Within PBE+D3, a neutral vacancy on the silicon sublattice in MgZnSiO$_{4}$ in No. 74 (pure-element reservoirs, 28-atom supercell) (remark: doubtful: it includes the strain energy of another functional's geometry) is found to have an E$_{f}$ of 14.09 eV.
Within rev-vdW-DF2, a neutral vacancy on the fluorine sublattice in Rb$_{2}$PdAgF$_{6}$ in No. 139 (pure-element reservoirs, 30-atom supercell) (remark: doubtful: it includes the strain energy of another functional's geometry) is found to have an E$_{f}$ of 2.80 eV.
Within rVV10, a neutral vacancy on the sulfur sublattice (site 3 of 4) in Hf$_{3}$ZrS$_{8}$ in No. 164 (pure-element reservoirs, 36-atom supercell) is found to have an E$_{f}$ of 4.09 eV.
Within SevenNet-l3i5 (machine-learned potential), a neutral vacancy on the arsenic sublattice in In$_{2}$PAs in No. 160 (in-plane biaxial strain of +3%, (0001) orientation (pseudocubic {111}), 28-atom simulation cell, elemental phases as reference) is found to have an E$_{f}$ of 2.27 eV.